Calculations on GaIr$_3$Y$_2$ in P6$_3$/mmc with HSE12s yield a density of states N(E) averaged over approximately E$_F$ ± 0.4 eV of 0.453 states/eV per atom.
Calculations on TaW6Mo in Cmmm with r2SCAN+rVV10 yield a density of states N(E) averaged over approximately E$_F$ ± 0.4 eV of 0.374 states/eV per atom.
With r2SCAN meta-GGA, we obtain for a neutral vacant indium site (Va$_\text{In}$) (next to 6 As) in In$_6$As$_5$Sb in P-1 (24 atoms/cell) a density of states N(E) averaged over approximately E$_F$ ± 0.4 eV of 0.521 states/eV per atom.
Calculations on a neutral ruthenium interstitial (Ru$_\text{i}$) in ordered Sr$_{0.5}$Ca$_{0.5}$RuGe in P4mm (24 atoms/cell) with r2SCAN meta-GGA yield a density of states N(E) averaged over approximately E$_F$ ± 0.4 eV of 0.462 states/eV per atom.
With SOGGA11, we obtain for substitutional arsenic on the platinum site (As$_\text{Pt}$) in L10 PtCo (substituted fraction x = 1/16) a density of states N(E) averaged over approximately E$_F$ ± 0.4 eV of 1.301 states/eV per atom, a spin polarization near E$_F$ of -61.18 %, a cell spin magnetic moment of 34.58 Bohr magnetons and a maximum local spin moment of 1.892 Bohr magnetons.
With mTASK, we obtain for Ba2CuO2IBr in I4mm a density of states N(E) averaged over approximately E$_F$ ± 0.4 eV of 0.142 states/eV per atom.
Calculations on neutral niobium on the platinum site (Nb$_\text{Pt}$) in PtNb$_4$ in Fmmm (35 atoms/cell) with mTASK yield a density of states N(E) averaged over approximately E$_F$ ± 0.4 eV of 0.884 states/eV per atom.
With BEEF-vdW, we obtain for substitutional lead on the tin site (Pb$_\text{Sn}$) (site 6 of 8) in Sn$_8$Cu$_3$Au$_5$ in P3m1 (substituted fraction x = 1/24) a density of states N(E) averaged over approximately E$_F$ ± 0.4 eV of 0.355 states/eV per atom.